Formula	Symmetry	Method	Result
Ba2LaGaTe5	Cmc21	r2SCAN+rVV10	hole mass (along b) 0.28 m_e; hole mass (along a) 1.7 m_e; hole mass (along c) 2.2 m_e
Ni2V3W(PO4)6	P1	r2SCAN+U	hole mass (at 4° from c) 9.7 m_e; hole mass (at 25° from [11−1]) 27 m_e
Cs2AgSc3F12	R-3m	DFT-r2SCAN	hole mass (in the ab plane) 38 m_e; hole mass (along c) 12 m_e
C36H22F10	P-1, #2	r2SCAN+rVV10	hole mass (at 7° from [101]) 2.1 m_e; hole mass (at 30° from the normal to the bc plane) 17 m_e
CuCrZrS4	Cm, #8	DFT-r2SCAN	hole mass (at 15° from [10−1]) 1.0 m_e; hole mass (at 22° from the normal to the bc plane) 1.5 m_e; hole mass (along b) 1.8 m_e
Cs3AsTe3	C2/m, #12	r2SCAN+rVV10	hole mass (at 18° from [101]) 0.61 m_e; hole mass (along b) 1.3 m_e; hole mass (at 15° from [10−1]) 24 m_e
Bi4MgO8	P-1, #2	DFT-r2SCAN	hole mass (at 17° from the normal to the ab plane) 1.3 m_e; hole mass (at 27° from b) 1.8 m_e; hole mass (at 16° from a) 2.5 m_e
Rb2PbP2O7	C2/c, #15	DFT-r2SCAN	hole mass (at 21° from a) 1.7 m_e; hole mass (at 5° from [101]) 4.0 m_e; hole mass (along b) 4.9 m_e
AgInSeS	I212121, #24	r2SCAN+rVV10	hole mass (along c) 0.44 m_e; hole mass (along b) 0.95 m_e; hole mass (along a) 0.98 m_e
TiCl3	P-1, #2	r2SCAN+U+rVV10	hole mass (at 19° from [10−1]) 6.2 m_e; hole mass (at 19° from b) 10 m_e; hole mass (at 18° from [101]) 28 m_e
V2Se3	P1, #1	DFT-r2SCAN	hole mass (at 21° from the normal to the ab plane) 3.2 m_e; hole mass (at 22° from the normal to the bc plane) 5.3 m_e; hole mass (at 19° from [1−11]) 7.2 m_e
Ca2V2O7	P-1, #2	DFT-r2SCAN	hole mass (at 30° from the normal to the bc plane) 5.4 m_e; hole mass (at 36° from the normal to the ac plane) 9.2 m_e; hole mass (at 28° from c) 13 m_e
Ga7Te10	R32, #155	r2SCAN+rVV10	hole mass (in the ab plane) 2.8 m_e; hole mass (along c) 2.0 m_e
Sr2SF2	P-3m1	DFT-r2SCAN	hole mass (in the ab plane) 1.7 m_e
C2H12ClNNa2O8P2	P21/m, #11	r2SCAN+rVV10	hole mass (along b) 12 m_e; hole mass (at 2° from the normal to the bc plane) 20 m_e
wolframite-type NaScW2O8	-	DFT-r2SCAN	hole mass (along c) 2.0 m_e; hole mass (along b) 7.0 m_e; hole mass (along a) 31 m_e